{"formula": "beta-gallium sesquioxide", "sg": "C2/m", "case": "silicon–calcium defect pair (Si_Ga–Ca_Ga), in its lowest form at each charge", "xc": "DD-r²SCAN", "remark": "not checked against measurements", "Ω_rel at q = 0 [Å^3]": 7.7, "slope of the defect formation energy versus biaxial strain in the (001) plane (tensile positive) for charge state 0 [meV/%]": -179, "slope of defect formation energy vs. axial tensile strain, uniaxial stress in the [100] direction, q = 0 [meV/%]": -50}
{"formula": "zinc-blende gallium monophosphide", "case": "vacancy–sulfur defect pair (V_Ga–S_P), in its lowest form at each charge", "xc": "DFT-r2SCAN", "remark": "not checked against measurements", "V_rel (q = -1, E_F = VBM) [Å^3]": -10.3, "relaxation volume of the defect with charge -1, electron chemical potential at the CBM [Å^3]": -7.2, "minimum dE_f/dε over defect orientations for biaxial tensile strain in the (001) plane, q = -1, E_F at the VBM [meV/%]": 37, "maximum dE_f/dε over defect orientations for biaxial tensile strain in the (001) plane, q = -1, E_F at the VBM [meV/%]": 78, "rate of change of the formation energy with uniaxial-stress tensile strain along [110], q = -1, Fermi energy at the valence band edge, lowest value over orientations [meV/%]": 10, "upper limit over orientations of the formation energy vs. tensile strain slope, uniaxial stress along [110], charge -1, Fermi energy at the valence band edge [meV/%]": 65}